First-principles data

With r²SCAN+rVV10, we obtain for cubic Au(100) on a cubic GaAs(100) substrate, lattice match 3 a shortest nearest-neighbor distance across the interface of 2.57 Å and a dipole-induced potential shift at the interface of -0.676 eV.
Calculations on orthorhombic Y4C5(010) on a cubic BeSe(111)A substrate, lattice match 2 with r²SCAN+rVV10 yield a shortest nearest-neighbor distance across the interface of 1.67 Å and a dipole-induced potential shift at the interface of -0.250 eV.
Calculations on tetragonal Nb3Si2(110) on a cubic BaSe(100) substrate with r²SCAN+rVV10 yield a shortest nearest-neighbor distance across the interface of 2.57 Å and a dipole-induced potential shift at the interface of 2.39 eV.
Calculations on cubic FeNi3(100) on a cubic Si(100) substrate with r²SCAN+rVV10 yield a shortest nearest-neighbor distance across the interface of 2.22 Å and a dipole-induced potential shift at the interface of -0.0655 eV.
Calculations on cubic Nb3Sn(110) on a cubic ZnS(110) substrate with r²SCAN+rVV10 yield a shortest nearest-neighbor distance across the interface of 2.44 Å and a dipole-induced potential shift at the interface of -0.723 eV.
Calculations on cubic Pt(100) on a trigonal La2O3(0001) substrate, lattice match 2 with r²SCAN+rVV10 yield a shortest nearest-neighbor distance across the interface of 2.02 Å and a dipole-induced potential shift at the interface of 1.49 eV.
Calculations on cubic Al(111) on a trigonal Sm2O2S(01-11) substrate with r²SCAN+rVV10 yield a shortest nearest-neighbor distance across the interface of 1.83 Å and a dipole-induced potential shift at the interface of 1.04 eV.
Calculations on cubic TiN(100) on a hexagonal Nb3Te4(10-10) substrate with r²SCAN+rVV10 yield a shortest nearest-neighbor distance across the interface of 2.17 Å.
Calculations on cubic RuAl(100) on a cubic MgO(100) substrate, lattice match 2 with r²SCAN+rVV10 yield a shortest nearest-neighbor distance across the interface of 2.30 Å and a dipole-induced potential shift at the interface of 1.74 eV.
Calculations on cubic LaPb3(111) on a cubic BAs(111)B substrate with r²SCAN+rVV10 yield a shortest nearest-neighbor distance across the interface of 3.12 Å.
With r²SCAN+rVV10, we obtain for tetragonal TaAs(101) on a cubic CdF2(111) substrate, lattice match 2 a shortest nearest-neighbor distance across the interface of 2.05 Å and a dipole-induced potential shift at the interface of 0.0407 eV.
Calculations on hexagonal MoP(10-10) on a tetragonal SnO2(110) substrate, lattice match 3 with r²SCAN+rVV10 yield a shortest nearest-neighbor distance across the interface of 1.67 Å and a dipole-induced potential shift at the interface of -0.557 eV.